Calculated properties

cubic ordered Hf0.5Ti0.5Zn in Fm-3m, cubic by DFT-r2SCAN => partial DOS of Hf 5d states at E_F per eV and Hf atom 0.30, partial DOS of Ti 3d states at E_F per eV and Ti atom 0.47, partial DOS of Zn 3d states at E_F per eV and Zn atom 0.006
tetragonal CuMgSc2 in P4/mmm, tetragonal by DFT-r2SCAN => real part of the dielectric function at 633 nm -6.2, imaginary part of the dielectric function at 633 nm 14
monoclinic InZnSr in C2/m, monoclinic by DFT-r2SCAN => per-atom electron population of the occupied Zn(3d) states 10, normalized first moment of the occupied Zn 3d projected density of states about E_F -7.22 eV, per-atom electron population of the occupied In(5s) states 1.5, normalized first moment of the occupied In 5s projected density of states about E_F -5.36 eV, per-atom electron population of the occupied In(5p) states 3.1, normalized first moment of the occupied In 5p projected density of states about E_F -1.82 eV
hexagonal Fe3V2Si in P63/mmc, hexagonal by DFT-r2SCAN => interband part of Im ε(ω) at a photon energy of 0.5 eV 86, interband part of Im ε(ω) at a photon energy of 0.75 eV 63, interband part of Im ε(ω) at a photon energy of 1 eV 50, interband part of Im ε(ω) at a photon energy of 1.25 eV 37, interband part of Im ε(ω) at a photon energy of 1.5 eV 31, interband part of Im ε(ω) at a photon energy of 2 eV 27
orthorhombic InCa2Ge in Amm2, orthorhombic by DFT-r2SCAN => bare conduction-electron plasma energy E_p 2.60 eV, smallest eigenvalue of the unscreened plasma frequency tensor 1.17 eV, energy of the lowest-lying plasmon 11.85 eV, interband threshold energy E_ib 0.41 eV, opaque-surface solar absorptance α_sol 54 %, luminous transmittance of a 10 nm thick film 27 %
cubic Rh3ScC in Pm-3m, cubic by DFT-r2SCAN => per-atom electron population of the occupied Sc(3d) states 1.6, normalized first moment of the occupied Sc 3d projected density of states about E_F -3.02 eV, per-atom electron population of the occupied Rh(4d) states 8.1, normalized first moment of the occupied Rh 4d projected density of states about E_F -3.08 eV, per-atom electron population of the occupied C(2p) states 3.1, normalized first moment of the occupied C 2p projected density of states about E_F -6.22 eV
CeTcIrSi2 in I-4m2 by DFT-r2SCAN => interband part of Im ε(ω) at a photon energy of 0.5 eV 58, interband part of Im ε(ω) at a photon energy of 0.75 eV 41, interband part of Im ε(ω) at a photon energy of 1 eV 42, interband part of Im ε(ω) at a photon energy of 1.25 eV 23, interband part of Im ε(ω) at a photon energy of 1.5 eV 20, interband part of Im ε(ω) at a photon energy of 2 eV 16
monoclinic PuH2CP2O6 in C2/m, monoclinic by r²SCAN+U => E_VBM − E_VBM(opposite spin) 0.20 eV, spin splitting between the conduction band edges 1.07 eV